Simulation summary

Task: estimate the r2SCAN (VASP) result for Ga-site Be at the (111) ISF in GaP (F-43m) (charge q = -1, vs. the same site in the bulk on the polar fault's lower-energy side) (remark: not checked against measurements; uncertain by about 0.005 eV from the potential step across the fault).
Answer: site energy (0.4 Å from the fault's middle towards the cation face, in hexagonal stacking) 0.043 eV, site energy (2.8 Å from the fault's middle towards the anion face, in hexagonal stacking) 0.032 eV, site energy (3.6 Å from the fault's middle towards the cation face, in cubic stacking) 0.014 eV, site energy (5.9 Å from the fault's middle towards the anion face, in cubic stacking) 0.005 eV and site energy (9.9 Å from the fault's middle towards the cation face, in cubic stacking) -0.001 eV

Task: estimate the transition-state theory on rev-vdW-DF2//r2SCAN+rVV10 result for the reaction HfCp(NMe2)3 → C11H22HfN3* + H* (by C-H scission; HfCp(NMe2)3 = (cyclopentadienyl)tris(dimethylamido)hafnium) at a full inhibitor layer of aniline (bound by aniline → C6H6N* + ½ H2; 5.4 per nm²), less one molecule per cell, on clean Cu(111) surface (1.48 nm² slab cell, gas phase at 10 Pa) (remark: not checked against measurements; a product has no bond to the surface, and might desorb; an unconfirmed saddle; with estimated vibrations).
Answer: log10 of the net rate per site in s⁻¹, ignoring competing reactions (150 °C) -25.0, log10 of the net rate per site in s⁻¹, ignoring competing reactions (250 °C) -20.7 and log10 of the net rate per site in s⁻¹, ignoring competing reactions (350 °C) -17.8

Task: estimate the unimolecular rate theory on r2SCAN-D4//PBE0-D3(BJ) result for gaseous RuF3 (partial pressure 10 Pa in 100 Pa of N2) (remark: the same calculation in ωB97M-V missed its lab check on main-group rates; spin-orbit coupling is treated only roughly).
Answer: log10 of an upper bound on the total one-step unimolecular decomposition rate in s⁻¹ (100 °C) -34.1, log10 of an upper bound on the total one-step unimolecular decomposition rate in s⁻¹ (200 °C) -24.3, log10 of an upper bound on the total one-step unimolecular decomposition rate in s⁻¹ (300 °C) -18.0 and log10 of an upper bound on the total one-step unimolecular decomposition rate in s⁻¹ (400 °C) -13.6

Q: What does DFT (r2SCAN) give for an H on metal at an O vacancy holding two H (charge +2) in amorphous oxide with a metal composition of In:Ga:Zn = 1:2:1 (remark: such values missed their lab check, which had only other elements; a learned potential made the glass; some sites include a lasting rearrangement of the glass)?
A: The size of the quadrupole coupling C_Q of ²H (mean over 4 sites) is 0.056 MHz, the size of the quadrupole coupling C_Q of ²H (lowest of 4 sites) is 0.046 MHz, the size of the quadrupole coupling C_Q of ²H (highest of 4 sites) is 0.079 MHz and the scatter (1σ) of the size of the quadrupole coupling C_Q of ²H (over 4 sites) is 0.015 MHz.